First-principles data

GeSb2Te4 (R3m), titanium substitutional on antimony (site 1 of 2), substituted fraction x = 1/8
functional: HSE06 hybrid DFT
remark: doubtful: it includes the strain energy of another functional's geometry
energy of substitution: -1.93 eV

Cd3Zn3Se5Te (Cm), indium substitutional on cadmium (site 2 of 3), substituted fraction x = 1/9
functional: HSE06 hybrid DFT
remark: doubtful: it includes the strain energy of another functional's geometry
energy of substitution: 1.31 eV

Ge2Si5C (Amm2), O substituting for C, 1 in 4
functional: HSE06 hybrid DFT
energy of substitution: -2.32 eV

antiperovskite La3AlN (Pm-3m), gallium substitutional on aluminum, substituted fraction x = 1/8
functional: r2SCAN meta-GGA
energy of substitution: -0.36 eV

ScAgGa (P6_3/mmc), hafnium substitutional on scandium, substituted fraction x = 1/12
functional: r2SCAN meta-GGA
energy of substitution: 0.66 eV

Sr2CaInN (P4/mmm), Hf substituting for Sr, 1 in 12
functional: optB88-vdW
remark: doubtful: it includes the strain energy of another functional's geometry
energy of substitution: -1.09 eV

Y2CS (P6_3/mmc), silicon substitutional on carbon, substituted fraction x = 1/8
functional: r2SCAN meta-GGA
energy of substitution: 1.20 eV

Hf2PdSi2 (C2/m), aluminum substitutional on silicon (next to 5 Hf, 3 Pd and 1 Si), substituted fraction x = 1/12
functional: HSE06 hybrid DFT
remark: doubtful: it includes the strain energy of another functional's geometry
energy of substitution: 0.60 eV